Computed values

1. Cu$_{2}$RhTi$_{2}$Ge$_{2}$Si$_{2}$ in P4/nmm, no. 129: r2SCAN mass density 6.83 g/cm3, signed distance to the hull of all other phases (positive above) 79 meV per atom, cohesive energy per atom 4.87 eV/atom, D(E$_{F}$) 0.43 per eV per atom
2. GeS$_{3}$ in C2, no. 5: r²SCAN+rVV10 mass density 2.89 g/cm3, signed distance to the hull of all other phases (positive above) 13 meV per atom, cohesive energy per atom 3.61 eV/atom [observed: GeS3 (amorphous): density = 2.5 g/cm³]
3. SrCu3SbO5 in P1: r2SCAN mass density 6.03 g/cm3, signed distance to the hull of all other phases (positive above) 59 meV per atom, cohesive energy per atom 4.48 eV/atom, D(E$_{F}$) 0.02 per eV per atom
4. Ta$_{3}$TiS$_{6}$ in P6$_{3}$22, no. 182: r²SCAN+rVV10 mass density 7.30 g/cm3, signed distance to the hull of all other phases (positive above) -35 meV per atom, cohesive energy per atom 6.27 eV/atom, D(E$_{F}$) 0.08 per eV per atom
5. ZrO$_{4}$C in P2$_{1}$/c, no. 14: r²SCAN+rVV10 mass density 3.79 g/cm3, cohesive energy per atom 6.70 eV/atom
6. VTi$_{3}$N$_{4}$ in Pm$\bar{3}$m, no. 221: r²SCAN-L mass density 5.53 g/cm3, D(E$_{F}$) 0.32 per eV per atom
7. Mn$_{2}$MgTe$_{3}$ in I4/mmm, no. 139: r²SCAN+rVV10 mass density 5.11 g/cm3, signed distance to the hull of all other phases (positive above) 123 meV per atom, cohesive energy per atom 3.31 eV/atom
8. Co3RhSi2 in Pmn21: r2SCAN mass density 8.24 g/cm3, signed distance to the hull of all other phases (positive above) 58 meV per atom, cohesive energy per atom 5.22 eV/atom, D(E$_{F}$) 0.46 per eV per atom